First-principles data

1. HoNiSn (Pnma, orthorhombic): r2SCAN 5p-projected electron count per Sn site in the occupied bands 3.1, occupied Sn 5p band centre relative to E_F -2.76 eV
2. BaLaPd2Sn4 (Amm2, orthorhombic): r2SCAN bare plasma frequency ω_pl 4.28 eV, √⟨v_F²⟩ 6.87 ×10⁵ m/s, electrical resistivity times electron MFP 18.9 ×10⁻¹⁶ Ω m², lowest Drude plasma frequency 2.94 eV, maximum plasma energy ħω_p 5.04 eV, ρλ product along the best axis 13.4 ×10⁻¹⁶ Ω m²